Simulation summary

Compound  Symmetry  System  Functional  Result
Li6PdSn  Fm-3m  -  r2SCAN  theoretical band gap 0.00 eV
GeHfRu  Pnma  no spin  r2SCAN  shear modulus 75 GPa; Young's modulus 199 GPa
Ta4As3Te2  R3m  -  r2SCAN+rVV10  volume 20.3 Å³/atom
B2FeMn5Mo  Pmmn  -  the learned potential PET-OMATPES, at its own relaxed structure and not DFT's  volume in a learned potential, at its own relaxed structure 11.35 Å³ per atom; formation energy in a learned potential, at its own relaxed structures -0.170 eV per atom; energy above rivals in a learned potential, at its own relaxed structures 89 meV per atom
Ge8Pd3Rh3Tb2  R3m  -  the learned potential PET-OMat, at its own relaxed structure and not DFT's  volume, as a learned potential alone relaxes it 18.61 Å³ per atom; formation energy, as a learned potential alone relaxes it -0.532 eV per atom; energy above rivals, as a learned potential alone relaxes it 133 meV per atom
EuNaO6Ta2  Fm-3m  -  r2SCAN  volume 12.7 Å³/atom
LaCo2Ga2  I4/mmm  -  r2SCAN  energy of formation -0.35 eV/atom
F7FeTc  Cm  -  r2SCAN+U  largest atomic moment 3.88 μB; magnetisation 0.18 T; lead of parallel spins over the best other order -25 meV per magnetic atom
Ba4CoTi3O11  P4/mmm  -  r2SCAN  density 6.07 g/cm³; energy above competing phases 33 meV/atom; cohesive energy 6.16 eV/atom
CePt3Y2  Cmcm  -  r2SCAN  density 11.00 g/cm³; energy above competing phases 13 meV/atom; cohesive energy 6.17 eV/atom; states at Fermi level 0.91 per eV per atom
Cr2O12Sr3W2  R3m  -  r2SCAN  net moment 0.00 μB/atom
BC3U4  C2/m  -  r2SCAN  volume 15.5 Å³/atom
CuPdO2  Pmna  -  r2SCAN  largest atomic moment 0.58 μB; magnetisation 0.00 T; lead of parallel spins over the best other order -50.2 meV per magnetic atom
Li5Lu2B2  P-6m2  -  PBE  energy of formation -0.18 eV/atom
F6FeSi  C2  -  r2SCAN+U  net moment 0.00 μB/atom
LaOSe2V  C2/m  -  HSE06  theoretical least direct gap 0.82 eV